Computed values

amorphous In-Ga-Zn oxide (In:Ga:Zn = 1:3:2), O atom (bonded to 2 Ga and 2 Zn; 2.94 Å from the defect) at an O vacancy (charge 0; the missing O was bonded to 1 In, 1 Ga and 1 Zn; nearest metals Zn at 1.5 Å, Ga at 1.6 Å, In at 2.5 Å, Ga at 3.1 Å and Ga at 3.1 Å) | HSE06 on r2SCAN geometries (remark: such values missed their lab check; a learned potential made the glass) | C_Q(¹⁷O) -2.73 MHz
low-k organosilicate glass (SiCOH) with a 1:1 CH3:Si ratio (Si22C22O33H66 supercell), reaction Si-CH3 + HCl → Si-Cl + CH4 of one molecule with one Si-CH3 bond, average of 3 typical bonds | r2SCAN+rVV10 (remark: this method missed its lab check on reaction energies; the glass is a bond-switching model) | energy change on reaction (starting from the free gas and the empty glass, by-product lost to the gas phase, negative if energetically favoured) -1.11 eV
the reaction Ru(C2H5)Cp(CO)2(g) + 2 CH3CH2OH(g) → Ru(s) + 2 CH3CHO(g) + 7/2 C2H4(g) + 2 CO(g) | CCSD(T) with measured sublimation enthalpies | 298 K reaction enthalpy 3.32 eV
wurtzite AlN in P63mc, Mo on Al's site, charge +1, 2 unpaired electrons, no free-carrier scattering, 1e20 defects/cm³ | r2SCAN + T-matrix and Boltzmann transport (remark: this method missed its lab check on dopants that give free carriers; leaves out scattering by the defect's spin or reorientation) | average inverse relaxation time for phonon-defect scattering at 2 THz (mass term only) 0.95 ns⁻¹ | average inverse relaxation time for phonon-defect scattering at 3 THz (mass term only) 7.3 ns⁻¹ | average inverse relaxation time for phonon-defect scattering at 4 THz (mass term only) 49 ns⁻¹ | average inverse relaxation time for phonon-defect scattering at 6 THz (mass term only) 190 ns⁻¹ | average inverse relaxation time for phonon-defect scattering at 8 THz (mass term only) 59 ns⁻¹ | average inverse relaxation time for phonon-defect scattering at 12 THz (mass term only) 64 ns⁻¹
the reaction Mo(CH2CHCH2)Cp(CO)2* → MoCp(CO)2* + CH2CHCH2* on Mo(110) precovered with 11.4 H per nm², 1.75 nm² cell | harmonic transition-state theory on r2SCAN+rVV10//rev-vdW-DF2 (remark: the same calculation in rev-vdW-DF2 missed its lab check on clean surfaces' barriers; an adsorbed state may be short-lived; the path may rise further; only an estimate, as no saddle converged; may be too fast, as any rise to the separated fragments isn't counted) | log10 of the forward rate coefficient in s⁻¹ at 200 °C 10.5 | log10 of the forward rate coefficient in s⁻¹ at 300 °C 11.0 | log10 of the forward rate coefficient in s⁻¹ at 400 °C 11.4
gas-phase SiH3⁺ formation via e⁻ + Hf(SiH3)4 → Hf(SiH3)3 + SiH3⁺ + 2e⁻ | B2GP-PLYP-D3(BJ)//ωB97X-D3(BJ) (remark: not checked against measurements) | 0 K thermochemical threshold energy 10.60 eV
second intermediate species formed when an aqueous HF2⁻ ion breaks the silicon–oxygen bond of the SiO2 model compound Si(OSiH3)3-OSiH3, 3 further explicit waters, etchant at 1 mol/L, associative path; at this point: adduct | B3LYP-D4/C-PCM | Si–O distance to the leaving group 1.876 Å | Si–F distance to the incoming group 1.710 Å | angle between the newly formed bond and the leaving-group bond 178 degrees
alpha-alumina, C_i, charge +3, spin 1/2, about C1 symmetry, nucleus: O with 1 C at 1.36 Å and 3 Al at 1.91 to 2.17 Å, 1.36 Å from the atom with the most spin | r2SCAN on HSE06 geometries (remark: a lower, rearranged state exists) | ¹⁷O C_Q -7.57 MHz | Voronoi spin population of the atom 0.075 electrons
the reaction Al(acac)Cl* → Al(acac)* + Cl* on Al-terminated θ-CuAl2(001), acac: acetylacetonate | RPBE//rev-vdW-DF2 (remark: this method puts whole depositions too far uphill; the surface itself rearranges) | reaction energy relative to isolated adsorbed species, without coadsorbate interactions 0.84 eV
Q³ α-cristobalite SiO2(101) surface (4.9 SiOH nm⁻²), band of the Si-O stretch of OH bonded to Si (mixed with the motion of the slab's own bonds; the lower in wavenumber of 2 such; one mode per cell) at the reacting site after the step O-H* + SiPh(OMe)3 → O-SiPh(OMe)2* + MeOH, in-plane cell area of 1.6 nm² | DFT-PBEsol (remark: not checked against measurements; the product may have lower forms; rough, from few k-points) | in-plane IR intensity per cell (x + y) 160 km/mol
GaAs(110) with one OH adsorbed at each top-layer Ga site and one H at each top-layer As site, N atom (in C6H18HfN3; bonded to 2 C and Hf; accepting an H bond from O; one of 3 alike) of the adsorbed product of the step O-H* + Hf(NMe2)4 → O-Hf(NMe2)3* + HNMe2, coverage = 0.74/nm2 | r2SCAN on r2SCAN+rVV10 geometries (remark: the surface is metastable, as it has a lower form; the product may have lower forms) | atoms-in-molecules (AIM) charge on N in the ground state -1.31 e | final-state Bader charge of N, including the core-hole charge -1.21 e | screening electrons gained by the adsorbate with the core hole (Bader count, which overstates charge transfer) 0.16 | range of initial-state N 1s core-level shifts among like atoms (max − min) 0.34 eV
gaseous PbCl2, name: lead dichloride | PBE0-D3(BJ)//ωB97X-D3(BJ) (remark: not checked against measurements) | ionisation energy (vertical) 10.26 eV | IP_ad 9.85 eV | vertical EA 1.52 eV | adiabatic electron affinity (AEA) 1.76 eV | VDE (anion) 1.93 eV